Calculated properties

Within r2SCAN, wurtzite GaN with Zn on 8.33% of the cation sites and Ti on 8.33% of the cation sites ((0001) film at 0% biaxial strain, one quasi-random Ga40Zn4Ti4N48 cell, lowest unconstrained path found for polarization reversal in 48 formula units) (remark: not checked against measurements) is found to have a barrier height for polarization switching of 99.9 meV per formula unit.
Within HSE06 on r2SCAN+rVV10 geometries, Hf0.5Zr0.5O2 (polar orthorhombic Pca2₁) doped with Eu on 6.25% of the cation sublattice and charge-balanced by vacancies on 1.56% of O sites (zero external stress, single Hf15Zr15Eu2O63 SQS cell, lowest-lying free (unconstrained) switching path found, 32-f.u. cell) (remark: not checked against measurements) is found to have a barrier height for polarization switching of 39.1 meV per formula unit.